Computed values

| formula | space group | case | theory | remark | net magnetic moment μ [Bohr magnetons per atom] |
|---|---|---|---|---|---|
| Fe4Pt4Ni | I4/mmm | - | LDA | - | 1.44 |
| Bi2NiO6 | P42/mnm | (001) slab, 14.7 Å thick film | LDA | - | 0.06 |
| Fe8Co2Si | C2/m | (100) surface, 6.9 Å film | r²SCAN | - | 2.26 |
| CCo4Ga2Mn2 | I4/mmm | - | r²SCAN | doubtful: it relaxed to a cell whose proportions differ from the given one's by over 8% | 1.11 |